{"compound": "tetragonal CoCu2Sc3(101) surface", "space_group": "P4/mmm, no. 123", "system": "9.0 Å thick", "method": "HSE06", "DOS near EF (about ±0.2 eV) [states/eV per atom]": 0.551, "spin polarization P close to the Fermi level [%]": 3.46, "largest on-site spin moment [μ_B]": 1.591}
{"compound": "orthorhombic CoNiSi(001) surface", "space_group": "Pnma, no. 62", "system": "14.0 Å thick", "method": "HISS", "E_vac − EF [eV]": 4.76}
{"compound": "rhombohedral Al3GaInSb5(11-20) surface", "space_group": "R3m, no. 160", "system": "8.8 Å thick", "method": "PBEsol", "valence band maximum below the vacuum level [eV]": 4.76}
{"compound": "tetragonal SSiY2(110) surface", "space_group": "I4_1/amd, no. 141", "system": "9.9 Å thick", "method": "HSE06", "E_vac − EF [eV]": 3.77}
{"compound": "monoclinic CLaO(010) surface", "space_group": "C2/m, no. 12", "system": "4.0 Å thick", "method": "r²SCAN", "mean nearest-neighbor separation [Å]": 1.902, "z_max − z_min of the slab's atomic positions [Å]": 2.044, "shortest interatomic distance [Å]": 1.255}
{"compound": "rhombohedral Br6MnRb4", "space_group": "R-3c, no. 167", "system": "neutral H in an interstitial position, 44-site supercell", "method": "r²SCAN", "total spin moment ms of the cell [μ_B]": 19, "largest on-site spin moment [μ_B]": 4.637}
{"compound": "monoclinic NbSi4Ti", "space_group": "C2/m, no. 12", "system": "neutral vacancy on the Nb sublattice, 36-atom supercell, referenced to the pure elements", "method": "HSE06", "remark": "doubtful: it includes the strain energy of another functional's geometry", "formation energy [eV]": 1.98}
{"compound": "orthorhombic Br2CaClK", "space_group": "Cmcm, no. 63", "system": "Rb replacing K, substituted fraction x = 1/6", "method": "HSE06", "theoretical maximum bandgap in the neighbourhood of the Fermi energy [eV]": 5.851, "theoretical electronic gap between occupied and empty levels [eV]": 5.851}
{"compound": "Mg4NbRh5", "space_group": "P4/mmm", "system": "(110) surface, 8.8 Å film", "method": "PET-OMAD-S (machine-learned potential)", "surface energy γ [J m-2]": 1.69}
{"compound": "ZrFeSb", "space_group": "P63mc", "system": "(10-10) surface, 11.2 Å film", "method": "LDA", "E_vac − EF [eV]": 4.27}
{"compound": "tetragonal Ga2Te5(101) surface", "space_group": "I4/m, no. 87", "system": "15.4 Å thick", "method": "PBEsol", "valence band maximum below the vacuum level [eV]": 5.09}
{"compound": "orthorhombic Al2As7Ga5", "space_group": "Imm2, no. 44", "system": "Ge replacing Ga (site 3 of 3), substituted fraction x = 1/10", "method": "HSE06", "theoretical maximum bandgap in the neighbourhood of the Fermi energy [eV]": 1.110, "theoretical electronic gap between occupied and empty levels [eV]": 0.000}
{"compound": "AlNTi2 MAX phase", "system": "Sb replacing Ti, substituted fraction x = 1/16", "method": "OFR2", "remark": "doubtful: it includes the strain energy of another functional's geometry", "ΔE_sub [eV]": 4.57}
{"compound": "stibnite Sb2S3", "space_group": "Pnma", "system": "sheet, 1 layer", "method": "r²SCAN+D3(BJ)", "valence band maximum below the vacuum level [eV]": 5.62}
{"compound": "MnTeMoO6", "system": "sheet", "method": "HSE06", "electron affinity [eV]": 4.58}
{"compound": "Ru7Rh2Ni", "space_group": "P3m1", "method": "LDA", "remark": "doubtful: it includes the strain energy of another functional's geometry", "formation energy [eV atom⁻¹]": 0.04}
{"compound": "YCoSi", "space_group": "P4/nmm", "system": "Sc substituting for Y, 1 in 8", "method": "PBEsol", "DOS near EF (about ±0.4 eV) [states/eV per atom]": 0.832, "spin polarization P close to the Fermi level [%]": 0.88, "total spin moment ms of the cell [μ_B]": 0.301, "largest on-site spin moment [μ_B]": 0.015}
{"compound": "rhombohedral H6NiSr(11-20) surface", "space_group": "R-3m, no. 166", "system": "9.3 Å thick", "method": "r²SCAN", "surface energy γ [J m-2]": 0.63}
{"compound": "monoclinic AlInMg3N4", "space_group": "Cc, no. 9", "system": "neutral vacancy on the N sublattice (next to 2 Al and 3 Mg), 36-atom supercell, referenced to the pure elements", "method": "r²SCAN", "formation energy [eV]": 4.93}
{"compound": "Ti2CoZn", "space_group": "P4/mmm", "system": "(110) surface, 4.2 Å film", "method": "PBEsol", "surface energy γ [J m-2]": 1.95}
{"compound": "KTaO3", "space_group": "Pm-3m", "system": "S substituting for O, 1 in 24", "method": "vdW-DF2", "remark": "doubtful: it includes the strain energy of another functional's geometry", "ΔE_sub [eV]": 4.44}
{"compound": "monoclinic Pt6Rh2Ru(010) surface", "space_group": "C2/m, no. 12", "system": "7.7 Å thick", "method": "PBEsol", "DOS near EF (about ±0.2 eV) [states/eV per atom]": 1.565}
{"compound": "ScCu4P2", "space_group": "P42/mnm", "system": "neutral Cu-on-Sc antisite, 28-atom cell", "method": "r²SCAN", "mean outward relaxation of the nearest neighbours around the defect [Å]": 0.017, "maximum displacement of a host atom from its unrelaxed position [Å]": 0.129}
{"compound": "HfS2Te2Zr", "system": "free-standing 2D crystal", "method": "SCAN+rVV10", "E_vac − EF [eV]": 5.10}
{"compound": "chalcopyrite CuGaSe2(110) surface", "space_group": "I-42d, no. 122", "system": "5.9 Å thick", "expt.": "bulk CuGaSe2 (chalcopyrite, I-42d): band gap = 1.67 eV (direct)", "method": "HSE06", "theoretical min. direct gap [eV]": 1.903}
{"compound": "FeAl", "space_group": "Imma", "system": "(110) surface, 9.6 Å film", "method": "r²SCAN", "DOS near EF (about ±0.2 eV) [states/eV per atom]": 0.544, "spin polarization P close to the Fermi level [%]": -33.31, "largest on-site spin moment [μ_B]": 2.942}
{"compound": "Li2UN2", "space_group": "P-3m1", "system": "(11-20) surface, 3.4 Å film", "method": "HSE06", "net magnetization [μ_B/atom]": 0.40}
{"compound": "triclinic Ga2InSe2Te", "space_group": "P1, no. 1", "system": "P replacing Se (site 4 of 4), substituted fraction x = 1/12", "method": "HSE06+D3(BJ)", "ΔE_sub [eV]": 1.48}
{"compound": "Hf4Ti2CN5", "space_group": "P3m1", "method": "PBEsol", "DOS near EF (about ±0.4 eV) [states/eV per atom]": 0.302}
{"compound": "monoclinic Al4As5Ga6P3Sb2", "space_group": "C2, no. 5", "method": "PBEsol", "formation energy [eV atom⁻¹]": -0.31}
{"compound": "AlHSiSr", "system": "(11-20)-oriented film, approximately 8 Å thick, with Cl on the outermost H sites", "method": "r²SCAN", "valence band maximum below the vacuum level [eV]": 4.46}
{"compound": "Zr2InC", "space_group": "R-3m", "system": "neutral B interstitial, 52-atom cell, from the pure elements", "method": "r²SCAN", "formation energy [eV]": 1.31}